DFT results

3C-SiC, Si vacancy, 3C polytype, charge -1, spin 3/2, about Td symmetry, nucleus: C with 3 Si at 1.83 Å, with the most spin, mean of 4 alike
functional: PBEsol on HSE06 geometries
isotropic HFCC for ¹³C: 37.6 MHz
dipolar part of the ¹³C hyperfine interaction, (A∥ − A_iso)/2: 15.5 MHz
spin-up minus spin-down electron count in the atom's Voronoi cell: 0.549 electrons

amorphous Ga2O3, O atom (bonded to 3 Ga; 2.74 Å from the defect) at an O vacancy holding one H (charge -1; as H on metal; the missing O was bonded to 4 Ga; nearest metals Ga at 1.2 Å, Ga at 1.5 Å, Ga at 3.2 Å, Ga at 3.4 Å and Ga at 3.4 Å)
functional: r²SCAN
remark: not checked against measurements; a learned potential made the glass; metals trap two of the electrons, and in HSE06 such forms are almost never as stable as charge +1; without the cell's charged background, about 0.2 eV higher per unit of positive charge; with the core hole its sign may differ
initial-state O 1s core-level binding energy shift relative to the O average in the defect-free film: 0.38 eV
initial-state contribution to the O 1s binding energy shift, referenced to the same atom with no defect present: 0.39 eV

β-phase Si3N4(0001) with 6.0 nm⁻² NH2 and 6.0 nm⁻² NH, with 4.0 nm⁻² NH2 exchanged for Cl, periodic surface cell, 1.50 nm² in area
functional: RPBE//r²SCAN+rVV10
vacuum-level shift ΔE_vac from the unmodified surface, with the slab-interior potential as reference: 1.54 eV

single Au adatom at a type-A step edge (square microfacet) of Cu(111)
functional: r²SCAN+rVV10
remark: this method missed its lab check on metal adatoms
E_ads at the step foot (vs. free atom, negative = bound): -4.123 eV

w-Al0.83Sc0.17N:La with La at 4.17% of cation sites, zero stress, one Al38Sc8La2N48 SQS supercell, best unconstrained minimum-energy path found for switching 48 f.u.
functional: r²SCAN
remark: not checked against measurements
activation barrier for ferroelectric switching: 65.2 meV per formula unit

B–O bond scission by F⁻(aq) in the BF2–OSi(OH)3 cluster model of borosilicate glass, explicit solvation by 3 further H2O, 1 mol dm⁻³ etchant, by an associative mechanism
functional: DLPNO-CCSD(T)/CBS//B3LYP-D4 plus ωB97M-V/SMD solvation
remark: this method missed its lab check; the change with temperature is unreliable; a lower path may exist
log10 of the per-bond transition state theory rate in s⁻¹ at 80 °C in 1 M etchant: -7.3

CaNiGeH [#129], r2SCAN-relaxed structure
functional: r²SCAN + spin-orbit coupling
vF (Fermi-surface average): 5.88 ×10⁵ m/s

aqueous cleavage of the B-N bond of B(OH)2-NHBH2 (a cluster model of boron nitride) by HF2⁻, explicit solvation by 3 further H2O, 1 mol dm⁻³ etchant, by an associative mechanism
functional: LC-ωPBE-D3(BJ)/SMD//B3LYP-D4
remark: this method missed its lab check
free energy of activation ΔG_act (25 °C, max. rise from reactants or any prior minimum): 66.8 kJ/mol
log10 of the per-bond transition state theory rate in s⁻¹ at 25 °C in 1 M etchant: 1.1

CH3CH2OH* + Cl* → CH3CH2O* + HCl* on Ru(0001)
functional: rev-vdW-DF2
r(O···H) of the scissile bond in the transition structure: 3.83 Å
H-Cl bond length in the transition state (forming bond): 1.31 Å
ν‡ (magnitude of the imaginary frequency, fixed slab): 150 cm⁻¹
Bader charge on the adsorbate in the transition state (net): -0.41 e
ZPE(TS) − ZPE(reactant state): -0.19 eV

MeNH2 adsorbed on α-quartz SiO2(0001) with 9.7 geminal silanols per nm², coverage 0.70 per nm², intact
functional: RPA+rSE@PBEsol//r²SCAN+rVV10
remark: the same calculation in CCSD(T)-corrected RPA+rSE missed its lab check
adsorption energy (negative if bound): -0.66 eV

SiCl2* → SiCl* + Cl* on the Si-terminated NiSi2(111) surface
functional: RPBE//rev-vdW-DF2
remark: not checked against measurements
reaction energy E_rxn, non-interacting separate adsorbates: -0.19 eV

atomic H adsorbed on Si(100)-(2×1), with one F on each dimer atom, coverage 0.85 per nm²
functional: r²SCAN+rVV10
remark: not checked against measurements; a bond of the surface opens
adsorption energy (negative if bound): -1.46 eV
E_ads (vs. ½ H2): 0.87 eV